When Heusler MnFe2Si is calculated with DFT-r2SCAN, the strain at the best match to MgO(001) that keeps its symmetry is 6.8 %, the smallest cell that fits MgO(001) within 2% is 80 Å², the strain at the best simple match to MgO(001) that keeps its symmetry is 6.8 % and the strain at the best simple match to MgO(001) is 6.8 %.